DFT results

compound	symmetry	system	method	mean density of states in a window of roughly ±0.4 eV centred on EF [states/eV per atom]
MoZn3	Pm-3m	neutral Mo-on-Zn antisite defect (Mo_Zn), 32 atoms/cell	DFT-PBEsol	0.364
Pd3Ge	I4/mcm	neutral missing Pd atom (v_Pd) (12-fold site), 32 atoms/cell	hybrid DFT (HSE06)	0.213
Ti7Nb3Ga3Sb3	P-62m	neutral Ga-on-Sb antisite defect (Ga_Sb), 32 atoms/cell	r2SCAN+SOC	0.787
ScSb	P63/mmc	neutral Sc-on-Sb antisite (site 2 of 2), 32-atom cell	r2SCAN+SOC	0.446